When C9H14CdN3NaO10 [P-1] is calculated with r2SCAN+rVV10, the cadmium 4d occupation number per atom is 10, the centre of gravity of the occupied Cd 4d states with respect to the top of the valence band is -5.88 eV, the carbon 2p occupation number per atom is 2.3, the centre of gravity of the occupied C 2p states with respect to the top of the valence band is -5.14 eV, the oxygen 2p occupation number per atom is 4.8 and the centre of gravity of the occupied O 2p states with respect to the top of the valence band is -2.85 eV.

We ran r2SCAN meta-GGA on CoMgLa [Cmcm] and found that its lanthanum 5d occupation number per atom is 2.6, its occupied La 5d band center relative to the Fermi level is -1.85 eV, its lanthanum 4f occupation number per atom is 0.2, its occupied La 4f band center relative to the Fermi level is -1.29 eV, its cobalt 3d occupation number per atom is 7.8 and its occupied Co 3d band center relative to the Fermi level is -2.18 eV.

When BiPbAgSe3 [P2_1/m] is calculated with r2SCAN+rVV10, the silver 4d occupation number per atom is 9.8, the centre of gravity of the occupied Ag 4d states with respect to the top of the valence band is -3.79 eV, the lead 6s occupation number per atom is 2.0, the centre of gravity of the occupied Pb 6s states with respect to the top of the valence band is -7.52 eV, the lead 6p occupation number per atom is 1.6 and the bismuth 6s occupation number per atom is 2.0.

We ran r2SCAN meta-GGA on Rh2TiHfSb2 [Pm] and found that its antimony 5s occupation number per atom is 1.5, its centre of gravity of the occupied Sb 5s states with respect to the top of the valence band is -10.11 eV, its antimony 5p occupation number per atom is 3.6 and its centre of gravity of the occupied Sb 5p states with respect to the top of the valence band is -3.49 eV.

When ZnV3C [Cmcm] is calculated with r2SCAN meta-GGA, the vanadium 3d occupation number per atom is 4.0, the occupied V 3d band center relative to the Fermi level is -1.94 eV, the zinc 3d occupation number per atom is 9.9, the occupied Zn 3d band center relative to the Fermi level is -7.24 eV, the carbon 2p occupation number per atom is 3.4 and the occupied C 2p band center relative to the Fermi level is -4.37 eV.

We ran r2SCAN meta-GGA on HfCoTlS3 [P2_1/m] and found that its thallium 6s occupation number per atom is 1.9, its centre of gravity of the occupied Tl 6s states with respect to the top of the valence band is -5.31 eV, its thallium 6p occupation number per atom is 0.9, its cobalt 3d occupation number per atom is 7.7, its centre of gravity of the occupied Co 3d states with respect to the top of the valence band is -2.25 eV and its hafnium 5d occupation number per atom is 2.8.

We ran r2SCAN meta-GGA on Ba2Pt4Ga3Al [P-4m2] and found that its barium 5p occupation number per atom is 5.9, its occupied Ba 5p band center relative to the Fermi level is -13.30 eV, its platinum 5d occupation number per atom is 9.1, its occupied Pt 5d band center relative to the Fermi level is -3.42 eV, its gallium 4s occupation number per atom is 1.4 and its occupied Ga 4s band center relative to the Fermi level is -6.53 eV.

When BaPt2Al2 [P21/c] is calculated with r2SCAN meta-GGA, the barium 5p occupation number per atom is 6.0, the occupied Ba 5p band center relative to the Fermi level is -13.72 eV, the platinum 5d occupation number per atom is 9.1, the occupied Pt 5d band center relative to the Fermi level is -3.71 eV, the aluminum 3p occupation number per atom is 2.3 and the occupied Al 3p band center relative to the Fermi level is -3.09 eV.

We ran r2SCAN meta-GGA on Sn2Pt9V [P4/mmm] and found that its vanadium 3d occupation number per atom is 3.7, its occupied V 3d band center relative to the Fermi level is -2.49 eV, its platinum 5d occupation number per atom is 9.0, its occupied Pt 5d band center relative to the Fermi level is -3.67 eV, its tin 5s occupation number per atom is 1.4 and its occupied Sn 5s band center relative to the Fermi level is -8.42 eV.

When Cu2Pd3Sc [Cmmm] is calculated with r2SCAN meta-GGA, the scandium 3d occupation number per atom is 1.7, the occupied Sc 3d band center relative to the Fermi level is -3.04 eV, the palladium 4d occupation number per atom is 9.4, the occupied Pd 4d band center relative to the Fermi level is -3.36 eV, the copper 3d occupation number per atom is 9.8 and the occupied Cu 3d band center relative to the Fermi level is -2.38 eV.

We ran r2SCAN meta-GGA on BiLiBO3 [P-1] and found that its bismuth 6s occupation number per atom is 1.8, its centre of gravity of the occupied Bi 6s states with respect to the top of the valence band is -10.08 eV, its bismuth 6p occupation number per atom is 1.9, its centre of gravity of the occupied Bi 6p states with respect to the top of the valence band is -3.14 eV, its boron 2p occupation number per atom is 1.0 and its centre of gravity of the occupied B 2p states with respect to the top of the valence band is -5.78 eV.

We ran r2SCAN meta-GGA on InCu2F8 [I422] and found that its copper 3d occupation number per atom is 9.0, its occupied Cu 3d band center relative to the Fermi level is -2.31 eV, its indium 5s occupation number per atom is 0.4, its occupied In 5s band center relative to the Fermi level is -6.29 eV, its indium 5p occupation number per atom is 0.5 and its occupied In 5p band center relative to the Fermi level is -4.71 eV.

We ran r2SCAN meta-GGA on Y6C3S2 [C2/m] and found that its yttrium 4d occupation number per atom is 1.9, its carbon 2p occupation number per atom is 3.4, its occupied C 2p band center relative to the Fermi level is -1.89 eV, its sulfur 3p occupation number per atom is 4.7 and its occupied S 3p band center relative to the Fermi level is -4.66 eV.

We ran r2SCAN meta-GGA on rutile ZnF2 [P42/mnm] and found that its zinc 3d occupation number per atom is 10, its centre of gravity of the occupied Zn 3d states with respect to the top of the valence band is -2.96 eV, its fluorine 2p occupation number per atom is 5.8 and its centre of gravity of the occupied F 2p states with respect to the top of the valence band is -2.91 eV.

When NH4V3O8 [P2_1/m] is calculated with r2SCAN+rVV10, the nitrogen 2p occupation number per atom is 4.2, the centre of gravity of the occupied N 2p states with respect to the top of the valence band is -6.72 eV, the hydrogen 1s occupation number per atom is 0.4, the centre of gravity of the occupied H 1s states with respect to the top of the valence band is -6.74 eV, the vanadium 3d occupation number per atom is 2.9 and the centre of gravity of the occupied V 3d states with respect to the top of the valence band is -3.15 eV.

When LaSrKBr6 [P-31c] is calculated with r2SCAN+rVV10, the potassium 3p occupation number per atom is 6.0, the centre of gravity of the occupied K 3p states with respect to the top of the valence band is -11.58 eV, the lanthanum 5d occupation number per atom is 1.6, the lanthanum 4f occupation number per atom is 0.2, the centre of gravity of the occupied La 4f states with respect to the top of the valence band is -0.59 eV and the bromine 4p occupation number per atom is 5.6.

When C4H16Cl6N2Ti [Pnnm] is calculated with r2SCAN+rVV10, the carbon 2p occupation number per atom is 3.1, the centre of gravity of the occupied C 2p states with respect to the top of the valence band is -4.44 eV, the chlorine 3p occupation number per atom is 5.5 and the centre of gravity of the occupied Cl 3p states with respect to the top of the valence band is -1.33 eV.

We ran r2SCAN+rVV10 on SnNpHgCl6 [P312] and found that its mercury 5d occupation number per atom is 10, its centre of gravity of the occupied Hg 5d states with respect to the top of the valence band is -4.08 eV, its neptunium 6d occupation number per atom is 2.1, its neptunium 5f occupation number per atom is 3.9, its centre of gravity of the occupied Np 5f states with respect to the top of the valence band is -1.67 eV and its tin 5s occupation number per atom is 1.9.

When Cu5PtPd6 [P2/m] is calculated with r2SCAN meta-GGA, the palladium 4d occupation number per atom is 9.4, the occupied Pd 4d band center relative to the Fermi level is -2.68 eV, the platinum 5d occupation number per atom is 9.0, the occupied Pt 5d band center relative to the Fermi level is -3.14 eV, the copper 3d occupation number per atom is 9.8 and the occupied Cu 3d band center relative to the Fermi level is -2.17 eV.

When MgCuAgF6 [C2/c] is calculated with r2SCAN+U, the silver 4d occupation number per atom is 9.3, the centre of gravity of the occupied Ag 4d states with respect to the top of the valence band is -2.07 eV, the copper 3d occupation number per atom is 9.1, the centre of gravity of the occupied Cu 3d states with respect to the top of the valence band is -2.98 eV, the fluorine 2p occupation number per atom is 5.7 and the centre of gravity of the occupied F 2p states with respect to the top of the valence band is -3.12 eV.

When K2AsF8 [C2/m] is calculated with r2SCAN meta-GGA, the potassium 3p occupation number per atom is 6.0, the centre of gravity of the occupied K 3p states with respect to the top of the valence band is -9.74 eV, the arsenic 4s occupation number per atom is 0.6, the centre of gravity of the occupied As 4s states with respect to the top of the valence band is -9.74 eV, the arsenic 4p occupation number per atom is 0.9 and the centre of gravity of the occupied As 4p states with respect to the top of the valence band is -5.95 eV.

We ran r2SCAN meta-GGA on Ti3MgLa2Ba2O12 [R-3m] and found that its titanium 3d occupation number per atom is 2.0, its centre of gravity of the occupied Ti 3d states with respect to the top of the valence band is -3.08 eV, its oxygen 2p occupation number per atom is 5.0 and its centre of gravity of the occupied O 2p states with respect to the top of the valence band is -2.01 eV.

We ran r2SCAN meta-GGA on GaIr4MgSc2 [P4/mmm] and found that its gallium 4p occupation number per atom is 2.4 and its occupied Ga 4p band center relative to the Fermi level is -3.88 eV.

We ran r2SCAN meta-GGA on Ga9Rh2La [P6/mmm] and found that its gallium 4s occupation number per atom is 1.1, its occupied Ga 4s band center relative to the Fermi level is -6.98 eV, its gallium 4p occupation number per atom is 2.0 and its occupied Ga 4p band center relative to the Fermi level is -4.19 eV.

When ReBa2O3N [Cmcm] is calculated with r2SCAN meta-GGA, the nitrogen 2p occupation number per atom is 4.0 and the occupied N 2p band center relative to the Fermi level is -4.97 eV.

When PuAg3I2F6 [C2/m] is calculated with r2SCAN+U, the iodine 5p occupation number per atom is 5.3, the centre of gravity of the occupied I 5p states with respect to the top of the valence band is -2.03 eV, the fluorine 2p occupation number per atom is 5.4 and the centre of gravity of the occupied F 2p states with respect to the top of the valence band is -4.64 eV.

When SrNbO3 [R-3c] is calculated with r2SCAN meta-GGA, the niobium 4d occupation number per atom is 3.0, the occupied Nb 4d band center relative to the Fermi level is -5.55 eV, the oxygen 2p occupation number per atom is 5.0 and the occupied O 2p band center relative to the Fermi level is -6.15 eV.

When PuPO [Cmcm] is calculated with r2SCAN meta-GGA, the plutonium 6d occupation number per atom is 1.5, the occupied Pu 6d band center relative to the Fermi level is -4.62 eV, the plutonium 5f occupation number per atom is 5.2, the occupied Pu 5f band center relative to the Fermi level is -1.36 eV, the phosphorus 3p occupation number per atom is 3.3 and the occupied P 3p band center relative to the Fermi level is -3.81 eV.

We ran r2SCAN meta-GGA on AlZn3Sr2 [Fmmm] and found that its zinc 3d occupation number per atom is 10, its occupied Zn 3d band center relative to the Fermi level is -7.31 eV, its aluminum 3p occupation number per atom is 3.5 and its occupied Al 3p band center relative to the Fermi level is -1.54 eV.

When PdPt7Bi2As2 [I4/mmm] is calculated with r2SCAN meta-GGA, the bismuth 6p occupation number per atom is 3.0, the occupied Bi 6p band center relative to the Fermi level is -3.55 eV, the arsenic 4s occupation number per atom is 1.7, the occupied As 4s band center relative to the Fermi level is -11.89 eV, the arsenic 4p occupation number per atom is 3.3 and the occupied As 4p band center relative to the Fermi level is -4.67 eV.

When Bi2RuLa4 [I4/mmm] is calculated with r2SCAN+rVV10, the bismuth 6s occupation number per atom is 1.6, the occupied Bi 6s band center relative to the Fermi level is -10.87 eV, the bismuth 6p occupation number per atom is 3.8 and the occupied Bi 6p band center relative to the Fermi level is -2.40 eV.

We ran r2SCAN+U+rVV10 on C12H20N2NiO12 [P-1] and found that its nitrogen 2p occupation number per atom is 3.7, its centre of gravity of the occupied N 2p states with respect to the top of the valence band is -6.59 eV, its hydrogen 1s occupation number per atom is 0.5, its centre of gravity of the occupied H 1s states with respect to the top of the valence band is -6.86 eV, its nickel 3d occupation number per atom is 8.2 and its centre of gravity of the occupied Ni 3d states with respect to the top of the valence band is -2.12 eV.